DFT results

At the GGA-PBEsol level, HfPbSiO5 in C2/c ((100) plane strained biaxially by +1.5%, remaining dimensions unchanged) shows a reciprocal of the direction-averaged inverse hole effective mass of 1.382 mₑ, an energy difference ΔE with respect to the unstrained lattice of 5.577 meV per atom and a mean in-plane stress (negative in compression) of 4.656 GPa.

According to r2SCAN meta-GGA, ScIrCoGe in F-43m (on the lattice of ScIrCoSn) has an average DOS within approximately ±0.2 eV of the Fermi level of 0.364 states/eV per atom, an average Fermi velocity of 4.900 10⁵ m/s, a spin polarization P close to the Fermi level of 56.59 %, a Hill-averaged shear modulus GH of 35.88 GPa, a modulus of elasticity (Hill average) of 95.96 GPa and a stiffness matrix element C11 of 140.8 GPa.

At the r2SCAN meta-GGA level, HfZrNi8As4 in Cmmm (+1% biaxial strain in the (100) plane) shows an average DOS within approximately ±0.4 eV of the Fermi level of 0.699 states/eV per atom, an energy difference ΔE with respect to the unstrained lattice of 2.201 meV per atom and a mean in-plane stress (negative in compression) of 2.892 GPa.

According to HSE06 hybrid DFT, MoAl8 in I4/mmm has an atomic volume of 16 Å³/atom.

At the MS-PBEl level, Cu2MnTeO6 in R3 shows an average DOS within approximately ±0.2 eV of the Fermi level of 0.630 states/eV per atom, a spin polarization P close to the Fermi level of -50.92 % and a maximum site-projected spin moment of 2.670 Bohr magnetons.

At the GGA-PBEsol level, Co2Pd2Cu3 in Imm2 (on the lattice of Co2Pd2Ni3) shows a magnetic moment of 0.6 Bohr magnetons per atom.

At the PBEsol+DMFT level, CaNbO3 in Pm-3m (on the lattice of CaVO3) shows a maximum dynamically screened moment of a d shell in the paramagnetic state of 0.061 Bohr magnetons, a highest instantaneous on-site magnetic moment of the d electrons of 1.508 Bohr magnetons and a mass enhancement factor of 1.122.

At the r2SCAN meta-GGA level, Pb3ZnTe4 in R-3m (on the lattice of Pb3CdTe4) shows a mean nearest-neighbour (NN) spacing of 3.176 Å and an average Zn-site bond length (6 nearest neighbors) of 3.024 Å.

At the DFT-LDA level, C10H8N2S in P-1 (at 4.5 GPa) shows a conduction-band effective mass of 2.51 mₑ.

Measurements on SnNi2Zr (Heusler, Fm-3m) find a band gap of 0 eV (a metal, no gap). According to DFT-LDA, SnNi2Zr in P6_3/mmc has a calculated Eg of 0.0 eV.

According to r2SCAN+D3(BJ), C6F4I2 in P2_1/c ((001) plane strained biaxially by +2%, remaining dimensions unchanged) has a reciprocal of the direction-averaged inverse hole effective mass of 1.934 mₑ.

At the vdW-DF level, C8H26Al2N4 in P-1 (at 4.5 gigapascals) shows a reciprocal of the direction-averaged inverse hole effective mass of 3.073 mₑ.

According to HLE17, indium vanadate-V (biaxial ε∥ = +1%, (100) plane) (remark: doubtful) has a conduction-band effective mass of 3.00 mₑ.

At the r2SCAN meta-GGA level, ZnLi3Ir8Ge4 in I4/mmm shows a cell parameter a of 6.000 Å, a cell parameter along the c axis of 11.71 Å, a ρ of 15.08 g/cm³ and a mean nearest-neighbour (NN) spacing of 2.556 Å.

According to HSE06+D3(BJ), C12H8N2O4 in P-1 has a calculated Eg of 3.3 eV.

At the r2SCAN+D3(BJ) level, Cs2U2O7 (cesium diuranate) in C2/m shows an atomic volume of 20 Å³/atom.